* α-Ti (P63/mmc), -1% uniaxial strain along [0001]: MS-PBEl mean density of states in a window of roughly ±0.2 eV centred on EF 0.964 states/eV per atom, average band velocity magnitude at EF 3.083 10⁵ m/s, strain-induced change in total energy 1.019 meV atom⁻¹, uniaxial stress σ (positive in tension) -1.467 GPa
* tetragonal NbSiBi (P4/nmm): r2SCAN+SOC mean density of states in a window of roughly ±0.2 eV centred on EF 0.266 states/eV per atom
* rhombohedral Nb5TaC3 (R3): r2SCAN mean density of states in a window of roughly ±0.2 eV centred on EF 0.279 states/eV per atom
* rhombohedral PbGe7 (R3): HSE06 mean density of states in a window of roughly ±0.2 eV centred on EF 0.191 states/eV per atom
* AgCuAl2 (P63mc): HSE12s mean density of states in a window of roughly ±0.2 eV centred on EF 0.238 states/eV per atom
* hexagonal YInO2 (P6_3/mmc): r2SCAN mean density of states in a window of roughly ±0.2 eV centred on EF 0.195 states/eV per atom
* Y2Zn (I4/mcm): LDA mean density of states in a window of roughly ±0.2 eV centred on EF 1.902 states/eV per atom
* Pd (Fm-3m): mBEEF mean density of states in a window of roughly ±0.2 eV centred on EF 2.051 states/eV per atom, average band velocity magnitude at EF 3.023 10⁵ m/s, ħω_p (directional average) 7.404 eV, ρ × λ (directional average) 4.575 10⁻¹⁶ Ω m² [measured: plasma energy 5.67 eV (from infrared Drude fit, optical)]